{"compound": "Hg4SSe2Te", "space_group": "R3m", "system": "(10-10) in-plane biaxial strain of +1.5%", "method": "r2SCAN", "volume [Å³/atom]": 31}
{"compound": "C6H4FN3", "space_group": "Fdd2", "method": "r2SCAN+D3(BJ)", "volume [Å³/atom]": 10}